Computed values

normal spinel magnesium aluminate, interstitial palladium atom (Pdᵢ)
functional: DFT-r2SCAN
remark: the spin is unsure; a lower state may be missing
m_loc(Pd), q = +2, PAW-sphere projection: 1.28 μB
m_loc(Pd), q = +1, PAW-sphere projection: 0.70 μB